Computed values

Crystal; Symmetry; Case; Functional; Remark; Result
Na2Te2O5; C2/c; Na on Te's site, site 8f at 0.06 0.5 0.18; HSE06 hybrid DFT; -; "transition level above valence band (-1/-2) 2.33 eV; transition level below conduction band (-1/-2) 1.76 eV; transition level above valence band (-2/-3) 2.67 eV; transition level below conduction band (-2/-3) 1.42 eV"
tetragonal Sr2MgMoO6; -; molybdenum vacancy defect; r2SCAN with HSE06 band edges; further charges may be stable; "transition level above valence band (-2/-6) 2.62 eV; transition level below conduction band (-2/-6) 0.93 eV"
K2Ca6Si4O15; P2/c; interstitial Si; HSE06 hybrid DFT; -; "transition level above valence band (+4/+2) 2.35 eV; transition level below conduction band (+4/+2) 4.31 eV; transition level above valence band (+2/0) 4.41 eV; transition level below conduction band (+2/0) 2.25 eV; transition level above valence band (0/-2) 4.70 eV; transition level below conduction band (0/-2) 1.96 eV"
tetragonal SnO; -; fluorine substitutional on oxygen; HSE06 hybrid DFT; further charges may be stable; "transition level above valence band (+1/0) 0.30 eV; transition level below conduction band (+1/0) 0.01 eV"